Simulation summary

The reaction H* + H* → H2(g) (recombinative desorption) at the two atoms of one dimer (Si-H and Si-H) on hydrogen-passivated silicon (001) 2×1 surface at +1.5% strain parallel to the surface (2.44 nm² cell) was studied in HSE06-D3(BJ)//r2SCAN+rVV10 with a ωB97M-V cluster correction (remark: r2SCAN+rVV10 missed its lab check on barriers), where its activation energy equals 2.85 eV and its backward barrier from the adsorbed products equals 0.62 eV.

The reaction O-H* + Y(MeCp)3 → O-Y(MeCp)2* + MeCpH (first ligand exchange) on SiO₂(101) surface (α-cristobalite) bearing 4.9 OH/nm² as single silanols (1.63 nm² cell) was studied in RPBE//r2SCAN+rVV10 (remark: r2SCAN+rVV10 missed its lab check on barriers), where its E_a (relative to the adsorbed state) equals 0.62 eV, its energy of the transition state above the separated reactants equals 0.88 eV, its backward barrier from the adsorbed products equals 1.14 eV and its overall barrier height, largest energy difference between any state and a later, higher one, counting desorption equals 0.88 eV.